{"compound": "AgMgCrCl₆", "space_group": "P3̄1c", "method": "r²SCAN+U", "basal-plane hole effective mass [m_0]": 2.8, "c-axis hole mass mh,c [m_0]": 1.3}
{"compound": "ordered BaTe₀.₅S₀.₅", "space_group": "Pmmn", "method": "r²SCAN+rVV10", "hole effective mass along the a axis [m_0]": 0.46, "hole eff. mass (b direction) [m_0]": 0.80, "c-axis hole mass mh,c [m_0]": 1.1}
{"compound": "Sr₂InSbSe₅", "space_group": "Cmc2₁", "method": "r²SCAN+rVV10", "hole effective mass along the a axis [m_0]": 0.34, "c-axis hole mass mh,c [m_0]": 0.45, "hole eff. mass (b direction) [m_0]": 1.7}
{"compound": "C9H8N2O7S", "space_group": "P-1", "method": "r²SCAN+rVV10", "hole eff. mass (b direction) [m_0]": 4.0, "hole effective mass at 9 degrees from the crystallographic c direction [m_0]": 24}